Computed values

elementary step cyclo[CH2CH2CH2CH2CH2CH2CH2CH2]* → cyclo[CH2CH2CH2CH2CH2CH2CH2CH]* + H* on the Ir(211) surface by rev-vdW-DF2 (remark: not checked against measurements) => surface reaction energy ΔE, each adsorbate in its own cell -0.67 eV
gas-phase reaction Ni(CH2CHCH2)2 → Ni + CH2CHCH2CH2CHCH2 by PBE0-D3(BJ) (remark: the same calculation in ωB97M-V missed its lab check on main-group barriers; the saddle lies below the separated products; the products need a change of spin) => enthalpy barrier at 298 K for one step 132.0 kJ mol⁻¹, activation entropy at 298 K and 1 bar (one step) -9 J/(mol K)